DFT results

With r2SCAN+rVV10, we obtain for Pca2₁ Hf₀.₅Zr₀.₅O₂ with Ba on 3.12% and Ta on 6.25% of the cation sites (zero stress, single Zr₁₅Hf₁₄Ta₂BaO₆₄ SQS, homogeneous polarization switching via Pbcm, O ions crossing the cation planes) a volume per cation site (at the transition state) of 33.23 Å³ and a computed band gap (at the transition state) of 3.9 eV.

Calculations on Pca2₁ Hf₀.₅Zr₀.₅O₂ with Ca on 3.12% and Ta on 6.25% of the cation sites (zero stress, single Zr₁₅Hf₁₄Ta₂CaO₆₄ SQS, homogeneous polarization switching via the tetragonal phase) with r2SCAN+rVV10 yield a volume per cation site (at the transition state) of 33.58 Å³ and a computed band gap (at the transition state) of 4.4 eV.